Calculated properties

a near-interface Ge vacancy in SiO2/Si0.75Ge0.25(110) (Si0.75Ge0.25 pseudomorphic to Si) (4.6 Å from interface 2 on the Si0.75Ge0.25 side, site with 4 Si neighbors) was studied in TASK (remark: one site in one model; the defect moves or rebonds away from this site; the same calculation in HSE06 missed its lab check), where its thermodynamic charge transition level ε(+1/-2) referenced to the Si0.75Ge0.25 valence band maximum equals 0.20 eV.